We ran PBEsol (partly with r²SCAN force constants) + T-matrix and Boltzmann transport on scandium replacing indium (ScIn) in cubic In2O3 (+2 charge state on the C2 indium site, excluding phonon scattering by free carriers) (remark: the same calculation in r2SCAN missed its lab check on dopants that give free carriers; the defect's scattering is probably a little low) and found that its critical defect density n_c for a 10% loss of lattice thermal conductivity (LTC) at 300 K is 7.7e+19 per cm³.